First-principles data

* amorphous InGaZnO4 (cooled at 3 K/ps), Zn atom (with a share of the trapped electrons; neighbours O at 1.98, 2.01 and 2.08 Å; nearest metal Ga at 2.50 Å; 1.42 Å from the defect) at an O vacancy holding one H (charge -1; as H on metal; the missing O was bonded to 2 Ga and 1 Zn; nearest metals Zn at 1.4 Å, Ga at 1.4 Å, Ga at 2.0 Å, Zn at 3.4 Å and Zn at 3.7 Å): r2SCAN meta-GGA (remark: not checked against measurements; a learned potential made the glass; it may ionize in a larger cell; metals trap two of the electrons, and in HSE06 such forms are almost never as stable as charge +1; without the cell's charged background, about 0.2 eV higher per unit of positive charge; with the core hole its sign may differ) initial-state zinc 1s core-electron binding energy minus its mean value in the film without defects 0.23 eV, defect-induced initial-state shift in the Zn 1s binding energy of the same atom 0.65 eV
* α-quartz silicon dioxide (P3_221), Ge replacing Si paired with N replacing O, charge 0, spin 1/2, about C1 symmetry, nucleus: O with 2 Si at 1.61 Å, 2.67 Å from the atom with the most spin: HSE06 hybrid DFT principal component of A(¹⁷O) with the smallest absolute value 3.24 MHz, intermediate-magnitude principal value of the ¹⁷O hyperfine tensor 3.30 MHz, principal component of A(¹⁷O) with the largest absolute value -17.0 MHz, core-polarization contribution to the ¹⁷O isotropic hyperfine coupling constant 5.37 MHz